Simulation summary

DFT-r2SCAN run on rhombohedral YOF (space group R-3m), Se on O's site finished: Se–Y nearest-neighbour bond length for charge -1 = 2.57 Å, displacement of Se from the lattice site in charge state -1 = 0.47 Å, Se–Y nearest-neighbour bond length for charge -2 = 2.58 Å, displacement of Se from the lattice site in charge state -2 = 0.48 Å, Se–Y nearest-neighbour bond length for charge -3 = 2.59 Å, displacement of Se from the lattice site in charge state -3 = 0.49 Å